Computed values

formula & system & theory & remark & result \\
\hline
amorphous In-Ga-Zn oxide (In:Ga:Zn = 1:1:4) & Ga atom (bonded to 4 O; 3.16 Å from the defect) at an O vacancy holding one H (charge +1; as H on metal; the missing O was bonded to 1 In, 1 Ga and 2 Zn; nearest metals Ga at 1.8 Å, Zn at 2.0 Å, In at 2.5 Å, Zn at 2.6 Å and Ga at 3.2 Å) & HSE06 on r2SCAN geometries & such values missed their lab check; a learned potential made the glass & ⁷¹Ga quadrupole coupling C_Q (eQV_zz/h) -9.2 MHz \\
gaseous GeCl(OH) & name: chloro(hydroxo)germanium & G0W0@ωB97X-D3(BJ)//ωB97X-D3(BJ) & not checked against measurements & negative of the energy of occupied level 7 relative to vacuum, counted from the highest, degenerate levels grouped 24.7 eV; negative of the energy of occupied level 8 relative to vacuum, counted from the highest, degenerate levels grouped 31.2 eV \\
a Ga dangling bond (backed by three N) with added SH near the interface of HfO2 on GaN(0001) & 0.7 Å into the GaN from interface 1, the Ga face, (0001), of GaN against HfO2 & r²SCAN & one site in one model; the passivant also bonds to other atoms; its depth differs with its charge; this method missed its lab check & S-H bond length, charge state 0 1.349 Å; ν̃_harm(S-H), charge state 0 2564 cm⁻¹; anharmonic ν̃(S–H) stretch, charge state 0 2419 cm⁻¹; harmonic S–D stretching frequency, charge state 0 1841 cm⁻¹; anharmonic ν(S-D), q = 0 1767 cm⁻¹ \\
Si$_3$N$_4$/Al$_{0.25}$Ga$_{0.75}$N system (polar Al$_{0.25}$Ga$_{0.75}$N orientations) & N atom (bonded to 2 Al at 1.90 to 1.96 Å and 2 Ga at 1.92 to 1.95 Å; 2.3 Å from the defect's centre; 5.9 Å into the Al0.25Ga0.75N from the interface at the N face (000-1) of Al0.25Ga0.75N) at interstitial H (charge -1; 4.6 Å into the Al0.25Ga0.75N from the interface at the N face (000-1) of Al0.25Ga0.75N) in a stack & r2SCAN ΔSCF on HSE06 geometries & atoms' shifts narrowly missed their lab check; one small model of the interface & E$_B$(N 1s) − ⟨E$_B$⟩(N 1s inside defect-free Al$_{0.25}$Ga$_{0.75}$N) -0.69 eV \\
gas-phase reaction MoOCl$_3$F + HF → MoOCl$_2$F$_2$ + HCl & - & CCSD(T)//ωB97X-D3(BJ) & the same calculation in ωB97M-V missed its lab check on activation energies; its basis overbinds saddles with such heavy atoms, so the barrier is probably too low & 298 K activation enthalpy for the singlet channel measured from the separated-reactant asymptote 26.7 kJ mol⁻¹ \\
Ge(001) with an overlayer of SiO$_2$ & O atom (bonded to 1 P at 1.61 Å and 1 Si at 1.64 Å with an angle of 140°; bonded to the added P; 0.8 Å into the amorphous SiO2 from the interface) at a Ge dangling bond (backed by two Ge and one O) with P in place of the Ge (charge 0; 0.6 Å into the Ge from the interface) in a stack & r2SCAN ΔSCF on HSE06 geometries & atoms' shifts narrowly missed their lab check; one small model of the interface & ΔE$_B$(O 1s) relative to the same atom in the defect-free system 0.95 eV \\
Li/Si co-doped rocksalt AlN with 2.08% Li and 4.17% Si on the cation sites & cell and ions relaxed to zero stress, single Al$_{45}$Si$_2$LiN$_{48}$ SQS cell & r²SCAN & not checked against measurements & unit-cell parameter a 4.034 Å \\
dimerized Si(100)-(2×1) slab with one Si–NH$_2$ and one Si–H bond per dimer (all Si–NH$_2$ on the same side of the row) & band of the wag of CH2 bonded to C and N (mixed with the umbrella of CH3 bonded to C; 3 modes per cell) at the reacting site after the step N-H* + Hf(NEtMe)4 → N-Hf(NEtMe)3* + HNEtMe, computational cell 1.2 nm² in area & rev-vdW-DF2 & the product may have lower forms & intensity-weighted ⟨ν̃_harm⟩ 1336 cm⁻¹ \\